DFT results

Crystal	Symmetry	Theory	Volume [Å^3/atom]
Li3AgTe2	Ibam, no. 72	r2SCAN	23.3
LiBaBi	P63/mmc	HSE06+D3	30.9
Hf(HPO3)2	P21/c	r2SCAN+rVV10	12.5
GdHBr	R-3m, no. 166	r2SCAN+rVV10	20.8